Computed values

Task: estimate the r2SCAN result for Agᵢ migration in monoclinic hafnium(IV) oxide (P2₁/c) (path: the lowest for long-range travel, charge +1) (remark: a rival form or path lies close; it may have changed its form; not checked against measurements).
Answer: activation energy for migration under +2% biaxial strain in the (001) plane 2.299 eV